Computed values

Calculations on an O atom (bonded to 2 In and 2 Zn at 2.00 to 2.26 Å) in In-Ga-Zn oxide (amorphous, 1:2:1 metal atomic ratio) (quenched structure 7, no defects) with r2SCAN (remark: such values missed their lab check; a learned potential made the glass) yield a ¹⁷O quadrupole coupling constant (C_Q) of -2.50 MHz and an EFG asymmetry parameter η of 0.39.